Calculated properties

[r²SCAN] Gd5Pt2In4 (Pbam): elastic constant C44 = 41.4 GPa, elastic constant C55 = 50.0 GPa, elastic constant C66 = 35.6 GPa
[r2SCAN+rVV10] Sr2ZnBiP (P21/m): elastic constant C46 = -0.5 GPa
[r2SCAN+rVV10] Rb2AgAu3I8 (C2/c): elastic constant C44 = 9.2 GPa, elastic constant C55 = 5.1 GPa, elastic constant C66 = 10.3 GPa, elastic constant C15 = 0.9 GPa, elastic constant C25 = -1.3 GPa, elastic constant C35 = -0.4 GPa
[r²SCAN] La2Pt3P (Fmmm): elastic constant C44 = 25.1 GPa, elastic constant C55 = 26.4 GPa, elastic constant C66 = 25.8 GPa
[r²SCAN] Ba2Hf3O8 (C2/m): elastic constant C46 = -1.7 GPa
[r²SCAN] bcc iron: elastic constant C11 = 225 GPa, elastic constant C12 = 153 GPa, elastic constant C44 = 99.6 GPa [observed: C11 226 GPa (α, 298 K), C12 136 GPa (single crystal, 300 K), C44 117 GPa (298 K, ambient conditions)]
[r²SCAN] CsSb2F7 (C2/c): elastic constant C46 = 0.9 GPa
[r2SCAN+U] Ba2Cu2VF12 (P-1): elastic constant C44 = 30.6 GPa, elastic constant C55 = 32.8 GPa, elastic constant C66 = 23.6 GPa, elastic constant C14 = -0.7 GPa, elastic constant C15 = 11.6 GPa, elastic constant C16 = -4.0 GPa
[r²SCAN] Pt3Ge (C2/m): elastic constant C44 = 48.3 GPa, elastic constant C55 = 73.4 GPa, elastic constant C66 = 69.8 GPa, elastic constant C15 = -11.6 GPa, elastic constant C25 = -0.4 GPa, elastic constant C35 = -24.6 GPa
[r²SCAN] CaSn3S4 (Cmmm): elastic constant C11 = 104 GPa, elastic constant C12 = 19.6 GPa, elastic constant C13 = 56.2 GPa, elastic constant C22 = 139 GPa, elastic constant C23 = 19.3 GPa, elastic constant C33 = 101 GPa
[r²SCAN] YCoRu (Imma): elastic constant C11 = 202 GPa, elastic constant C12 = 86.3 GPa, elastic constant C13 = 134 GPa, elastic constant C22 = 180 GPa, elastic constant C23 = 105 GPa, elastic constant C33 = 182 GPa
[r2SCAN+rVV10] ScNbS4 (C2/m): elastic constant C11 = 44.2 GPa, elastic constant C12 = 10.5 GPa, elastic constant C13 = 30.8 GPa, elastic constant C22 = 137 GPa, elastic constant C23 = 26.3 GPa, elastic constant C33 = 93.0 GPa